Simulation summary

Compound & Symmetry & Theory & Absorption of a small sphere in water (400 to 700 nm) [μm²/μm³] & Absorption of a small sphere in water (700 to 1350 nm) [μm²/μm³] \\
\hline
tetragonal HfP$_2$ (hafnium diphosphide) & P4/nmm & r2SCAN & 10 & 5.6 \\
orthorhombic Ge$_2$IrMg & Cmcm & r2SCAN & 13 & 5.6 \\
monoclinic Ag$_2$SSnTe$_3$Zn & Cm & r2SCAN+rVV10 & 6.4 & 2.9 \\
In2SnAs3 & Imm2 & r2SCAN+rVV10 & 8.8 & 7.7 \\